compound & space group & case & functional & remark & result & experiment \\
\hline
rhombohedral VHfW₂N₄ & #160 & - & DFT (r2SCAN) & - & near-Fermi-level density of states (DOS, window half-width ≈ 0.2 eV) 0.251 states/eV per atom; spin polarization P close to the Fermi level -19.69 %; maximum local spin moment 1.346 Bohr magnetons & - \\
monoclinic Gd₂O₃ & - & - & DFT (PBEsol) & - & E_f -3.6 eV per atom & formation enthalpy = -1815.6 kJ/mol (monoclinic, 298 K) \\
Ti2P & Pnma & - & DFT-LDA & doubtful: it includes the strain energy of another functional's geometry & E_f -1.2 eV per atom & - \\
trigonal W₂NbSe₄Te₂ & #156 & - & r2SCAN+rVV10 & - & mean atomic volume 23 Å^3/atom & - \\
monoclinic TiZrTe₄ & #10 & -2.4% biaxial strain in the (100) plane & mBEEF & doubtful: the average over energy may be far from the value at the Fermi level itself, and can even change the other way & near-Fermi-level density of states (DOS, window half-width ≈ 0.2 eV) 0.306 states/eV per atom & - \\
B2GaAl2N5 & I-4m2 & - & PET-OMat-S+D3(BJ) (machine-learned potential) & - & lowest zone-center optical phonon frequency (negative if imaginary) 156.8 1/cm & - \\
tetragonal InNd₂NO₃ & #107 & - & DFT (PBEsol) & - & net magnetization 0.9 μB/atom & - \\
cubic In₇Te & #225 & +1.6% uniaxial strain along [111] & HSE12s+SOC & doubtful & near-Fermi-level density of states (DOS, window half-width ≈ 0.2 eV) 0.406 states/eV per atom & - \\
orthorhombic Al₂CoIr₂VTi₂ & #23 & - & PET-OMat-S (machine-learned potential) & - & polycrystalline shear modulus in the Voigt-Reuss-Hill approximation 95.01 GPa; Hill-averaged Young's modulus 242.9 GPa; maximum phonon frequency at Γ (simulation cell) 388.5 1/cm; energy difference ΔE with respect to the P4̄m2 arrangement having 100% dissimilar-atom pairs 24.52 meV per atom; ν (Hill average) 0.278; polycrystalline P-wave velocity 5.705 km s⁻¹ & - \\
monoclinic Al₅P₂As₂Sb & #5 & on the lattice of Ga5P2As2Sb & DFT (r2SCAN) & - & bulk modulus 80 GPa & - \\
Mo2Ag2CoAl3 & P4mm & - & HISS & - & calculated band gap Eg 0.0 eV & - \\
Cu4Cd2SnSiS2Se6 & Cm & +2% uniaxial strain along [001] & vdW-DF3-opt1 & doubtful: the gap is so narrow that the bands may be crossed or inverted & calculated smallest direct gap 0.033 eV & - \\
orthorhombic SnMgAg₂S₄ & #40 & - & evGW0@r2SCAN & - & calculated smallest direct gap 1.437 eV & - \\
trigonal SnTlCsF₆ & #149 & - & SevenNet-l3i5 (machine-learned potential) & - & mean atomic volume 25 Å^3/atom & - \\
tetragonal GaInAsSb & #123 & at 0.5 GPa & DFT-LDA & - & near-Fermi-level density of states (DOS, window half-width ≈ 0.2 eV) 0.524 states/eV per atom; mean magnitude of the group velocity on the Fermi surface 8.598 10⁵ m/s & - \\
Cs2BaZn2Se4 & C2/m & - & SevenNet-0+D3(BJ) (machine-learned potential) & - & bulk modulus 20 GPa & - \\
rhombohedral Al₄InP₄Sb & #160 & - & Hartree-Fock & - & calculated smallest direct gap 7.025 eV & - \\
Hf8NiCo3 & P4/mmm & - & optPBE-vdW & - & near-Fermi-level density of states (DOS, window half-width ≈ 0.4 eV) 1.019 states/eV per atom; spin polarization P close to the Fermi level -7.30 %; maximum local spin moment 0.710 Bohr magnetons & - \\
MgRh2CoC & P4/mmm & - & hybrid DFT (HSE06) & doubtful & mean atomic volume 13 Å^3/atom & - \\
rhombohedral Zn₃Ca₂S₃Te₂ & #160 & - & B3LYP & - & calculated band gap Eg 1.8 eV & - \\
orthorhombic Ni₃CoSe₂S₂ & #35 & - & DFT (r2SCAN) & - & E_f -0.4 eV per atom & - \\
tetragonal HfCa₂O₄ & #139 & at 15 GPa & hybrid DFT (HSE06) & - & calculated smallest direct gap 5.465 eV; polycrystalline shear modulus in the Voigt-Reuss-Hill approximation 94.16 GPa; Hill-averaged Young's modulus 244.8 GPa; C11 428.9 GPa; C12 75.67 GPa; C13 115.1 GPa & - \\
Al3B3N3P2As & P1 & - & DFT (PBEsol) & - & mean atomic volume 12 Å^3/atom & - \\
trigonal Ge₂As₂Te₅ & #164 & +1% uniaxial strain along [0001] & r2SCAN+rVV10 & - & average transverse strain -0.174 % & - \\